Computed values

S substituting for N in free-standing single-layer h-BN
functional: dielectric-dependent range-separated hybrid r2SCAN
remark: such values missed their lab check
(+/0) donor level above the valence band: 4.52 eV
vacuum-referenced (+1/0) charge transition level: -3.33 eV
(0/-) acceptor level above the valence band: 6.11 eV
vacuum-referenced (0/-1) charge transition level: -1.74 eV

gaseous Te(iPr), name: isopropyltellurium
functional: ωB97M-V//ωB97X-D3(BJ)
remark: a structure keeps a stray imaginary mode
ΔE_relax (cation, neutral geometry → cation geometry): -0.03 eV
negative-ion energy change on relaxing from the neutral's geometry: -0.04 eV